{"formula": "KTlCu2BrCl3", "sg": "P1, #1", "xc": "hybrid DFT (HSE06)", "B0 [GPa]": 8}
{"formula": "As2SSe2", "sg": "R-3m, #166", "xc": "SevenNet-l3i5+D3(BJ) (machine-learned potential)", "B0 [GPa]": 57}